Crystal & System & Functional & Remark & Result \\
\hline
substrate-free HfO₂ film with a thickness of 8 cation layers, cut parallel to the (011) plane of the polar Pca21 crystal & polar axis c, with 1 × (F⁻ added on the positive face and H⁺ added on the negative face) per 37 Å² cell & one-shot HSE06 on r2SCAN+rVV10 orbitals and geometries & not checked against measurements; sensitive to the arrangement of H; the k-mesh can miss a band edge & electron affinity from the bulk CBM at the positive polar surface 3.21 eV; E_vac − E_CBM(bulk) at the negative polar face 0.66 eV \\
unsupported 5-cation-layer Hf₀.₅Zr₀.₅O₂ (111) slab cleaved from the monoclinic P21/c phase & Hf and Zr in alternate planes, with 1 × (O replaced by 2 Cl) on each face per 49 Å² cell & one-shot HSE06 on r2SCAN+rVV10 orbitals and geometries & not checked against measurements; the k-mesh can miss a band edge & electron affinity from the bulk CBM, averaged over both surfaces 3.60 eV \\